We ran GGA-PBEsol on ZrPt2NiSi4 (space group Pm, No. 6) (+2.4% uniaxial deformation along [001]) and found that its distance from Zr to its farthest first-shell neighbor is 2.955 angstrom and its average strain perpendicular to the loading direction is -0.960 %.
We ran rSCAN on FeCrSi2 (space group P2_1, No. 4) (-1.5% uniaxial deformation along [100]) and found that its DOS near EF (about ±0.2 eV) is 0.531 states/eV per atom, its spin polarisation in the vicinity of the Fermi level is -42.01 % and its maximum site-projected spin moment is 1.258 Bohr magnetons.
We ran GGA-PBEsol on a nanosheet of VSnSe4 (uniaxial strain εxx = -2%, x ∥ shortest lattice vector) (remark: doubtful) and found that its maximum site-projected spin moment is 0.000 Bohr magnetons.
We ran GGA-PBEsol on CdAg (space group P-6m2, No. 187) (with the lattice vectors of CdZn) and found that its DOS near EF (about ±0.2 eV) is 0.301 states/eV per atom and its average Fermi velocity is 11.90 10⁵ m/s.